Calculated properties

InRhCe (space group P-62m) ((0001) in-plane biaxial strain of -1.5%) was studied in r2SCAN meta-GGA, where its lattice strain perpendicular to the (0001) planes equals 2.223 %.
Within r2SCAN meta-GGA, TaNb5C6 (space group R32) (-0.5% biaxial strain in the (0001) plane) is found to have a lattice strain perpendicular to the (0001) planes of 0.180 %.
Within r2SCAN+D3(BJ), TiHfS2Se2 (space group P-3m1) ((0001) in-plane biaxial strain of +0.5%) is found to have a lattice strain perpendicular to the (0001) planes of -0.257 %.
LaFCl2 (space group P63/mmc) (-1.6% biaxial strain in the (0001) plane) was studied in HSE06+D3, where its lattice strain perpendicular to the (0001) planes equals 1.091 %.
Pb3Ni2IrLa3 (space group P-62m) ((0001) in-plane biaxial strain of -2.25%) was studied in r2SCAN meta-GGA, where its lattice strain perpendicular to the (0001) planes equals 2.228 %.
InGa2B2Bi5 (space group R3m) ((0001) in-plane biaxial strain of +2.4%) was studied in r2SCAN meta-GGA, where its lattice strain perpendicular to the (0001) planes equals -1.375 %.
NbTaZr (space group P3m1) ((0001) in-plane biaxial strain of -1.2%) was studied in r2SCAN meta-GGA, where its lattice strain perpendicular to the (0001) planes equals 1.265 %.
Sn3Ge2Si (space group P3m1) ((0001) in-plane biaxial strain of -0.75%) was studied in r2SCAN meta-GGA, where its lattice strain perpendicular to the (0001) planes equals 0.385 %.
Within r2SCAN meta-GGA, Pt2CoTi3Si3 (space group P3m1) ((0001) in-plane biaxial strain of +1%) is found to have a lattice strain perpendicular to the (0001) planes of -0.977 %.
Within r2SCAN+rVV10, TiZrTaSe6 (space group P3m1) (-1.5% biaxial strain in the (0001) plane) is found to have a lattice strain perpendicular to the (0001) planes of 0.827 %.
rocksaline WMgN2 ((0001) in-plane biaxial strain of +1%) was studied in HSE06 hybrid DFT, where its lattice strain perpendicular to the (0001) planes equals -0.323 %.
Zn5Cd2Te7 (space group R3m) ((0001) in-plane biaxial strain of +1%) was studied in r2SCAN meta-GGA, where its lattice strain perpendicular to the (0001) planes equals -0.614 %.
Within r2SCAN meta-GGA, Cr2Ta5 (space group R-3m) ((0001) in-plane biaxial strain of -1.5%) is found to have a lattice strain perpendicular to the (0001) planes of 1.548 %.
Within r2SCAN meta-GGA, Ni6HfGe6 (space group P6/mmm) ((0001) in-plane biaxial strain of +0.75%) is found to have a lattice strain perpendicular to the (0001) planes of -0.392 %.
AgCo (space group R-3m) ((0001) in-plane biaxial strain of -0.8%) was studied in DFT (PBEsol), where its lattice strain perpendicular to the (0001) planes equals 0.596 %.
MnS2 (space group P-3m1) ((0001) in-plane biaxial strain of +1.2%) was studied in rev-vdW-DF2, where its lattice strain perpendicular to the (0001) planes equals -1.087 %.